| Crystal | System | Theory | Remark | Result |
|---|---|---|---|---|
| short-circuited Mo(110)/Pca2_1-Hf0.5Zr0.5O2(001)/Mo(110) heterostructure | 8 cation layers thick, ordered alloy, bcc Mo strained to match the film, abrupt single-domain model, polarization referenced to cubic fluorite, top interface with all outermost cations replaced by Y and 1/2 O removed per outermost cation, polarization pointing toward that interface | PBEsol on r2SCAN+rVV10 geometries | not checked against measurements | out-of-plane electric field in the film (negative when opposite to the polarization) -3.1 MV/cm |
| the gas-phase silylation RhCl(PF3)2 + SiH2Cl2 → Rh(SiHCl2)(PF3)2 + HCl | - | transition-state theory with Eckart tunneling on ωB97M-V//ωB97X-D3(BJ) | not checked against measurements; overstated, as the saddle lies below the reactants | log10 of the high-pressure-limit rate constant (cm³ molecule⁻¹ s⁻¹) at 100 °C -14.8; log10 of the high-pressure-limit rate constant (cm³ molecule⁻¹ s⁻¹) at 200 °C -14.8; log10 of the high-pressure-limit rate constant (cm³ molecule⁻¹ s⁻¹) at 300 °C -14.8; log10 of the high-pressure-limit rate constant (cm³ molecule⁻¹ s⁻¹) at 400 °C -14.8 |